Task: estimate the r2SCAN+rVV10 result for a monolayer of In2SeTe2 adopting the α-In2Se3 structure, layer sequence Te–In–Te–In–Se from top to bottom (AbBaC-stacked polar form on the polar form's lattice, the polar form being the one with its fourfold metal below) (remark: not checked against measurements; rough, as the gap is nearly or fully closed).
Answer: ΔE_tot w.r.t. the polar polymorph 2.50 meV per 5-atom cell

Q: What does r²SCAN give for an α-In2Se3-type monolayer of GaInTe3 (Te-Ga-Te-In-Te from the bottom) (the polar form is the one with its fourfold metal below, in a form that is polar, but stacked as AbBaC, on the polar form's lattice) (remark: not checked against measurements; the gap closes away from the polar form, so it's sensitive to the k-mesh)?
A: The ΔE_tot w.r.t. the polar polymorph is 9.43 meV per 5-atom cell.